Simulation summary

r²SCAN run on Σ5 (310)[001] STGB self-diffusion in fcc Ag (remark: this method missed its lab check) finished: E_f(V_Ag) = 0.57 eV, E_f(Ag_i) = 0.28 eV